{"compound": "Se-substituted β-Ga₂O₃ (C2/m, Se on O sites, Se/(Se+O) = 5.56 at.%, 3.2×10²¹ cm⁻³)", "system": "periodic neutral dopants, site beside 3 Ga (1 of them tetrahedral), r2SCAN lattice of the undoped material, SOC not included", "method": "TASK on r2SCAN geometries", "remark": "not checked against measurements; the valence band edge is ill-defined", "computed mean energy of the third-lowest impurity band in the gap (above the valence band edge) [eV]": 1.09, "computed bottom of the third-lowest impurity band in the gap (above the valence band edge) [eV]": 0.92, "computed top of the third-lowest impurity band in the gap (above the valence band edge) [eV]": 1.35, "filling of the third-lowest impurity band in the gap [%]": 100, "share on Se of the third-lowest impurity band in the gap [%]": 40, "share on Se's neighbors of the third-lowest impurity band in the gap [%]": 8}